{"compound": "Cu3BO3", "space_group": "R-3c, #167", "method": "r2SCAN", "ion-clamped dielectric constant (r²SCAN)": 5.56}
{"compound": "ZnBi2(001) slab", "space_group": "P41212, #92", "method": "r2SCAN", "ionization potential [eV]": 4.2}
{"compound": "KNbTe2", "space_group": "R3m, #160", "method": "r2SCAN+rVV10", "incompressibility [GPa]": 50}
{"compound": "Ba3Ir", "space_group": "Cmcm", "system": "(021) surface", "method": "r2SCAN+rVV10", "work function [eV]": 2.4}
{"compound": "AlNOF4", "space_group": "P21, #4", "method": "r2SCAN+rVV10", "mean atomic volume [Å^3/atom]": 11}
{"compound": "WAs2", "space_group": "C2/m, #12", "system": "treated as non-magnetic", "method": "HSE06", "computed band gap Eg [eV]": 0.0}
{"compound": "BaCaMgWN4", "space_group": "P21/c, #14", "method": "r2SCAN", "largest principal value of the lattice thermal conductivity tensor at room temperature calculated with the r²SCAN functional [W/mK]": 4.97}
{"compound": "ordered W0.5Mo0.5S2", "space_group": "P-6, #174", "method": "r2SCAN+rVV10", "mean atomic volume [Å^3/atom]": 19}
{"compound": "Ge2AsSe2", "space_group": "R3m", "method": "r2SCAN+rVV10", "D_calc [g/cm³]": 5.46, "cohesive energy (E_coh) [eV per atom]": 3.46, "total DOS at the Fermi energy [per eV per atom]": 0.024, "experimental value": "Ge2AsSe2 (amorphous): density 4.59 g/cm³"}
{"compound": "TbMoN3", "space_group": "I41, #80", "system": "temperature: 300", "method": "Boltzmann equation in r2SCAN", "isotropic average of the lattice thermal conductivity at room temperature at the r2SCAN level [W/mK]": 1.46, "lattice thermal conductivity along the least conductive direction at room temperature (BTE, r2SCAN) [W/mK]": 1.41, "max-to-min anisotropy ratio of the phonon thermal conductivity at room temperature from r²SCAN BTE calculations": 1.10, "mode-averaged phonon linewidth normalized by frequency at room temperature with the r2SCAN meta-GGA [%]": 3.2, "proportion of κL due to wave-like phonon tunnelling at room temperature (Boltzmann equation, r2SCAN) [%]": 47.75}
{"compound": "Cd4BeSe5", "space_group": "I-4, #82", "method": "phonons at Γ and the response to a field (r2SCAN+rVV10)", "static relative permittivity supplied to AMSET": 9.8, "ħω_po [meV]": 26}
{"compound": "LaInSn3Se5", "space_group": "R3m, #160", "system": "gap: HSE06, wavelength: 413, period: 113, width: 34, height: 170", "method": "r2SCAN with the gap of HSE06, with independent particles", "index of refraction of the film at 413 nm": 3.82, "extinction coefficient κ of the film at a wavelength of 413 nm": 2.64}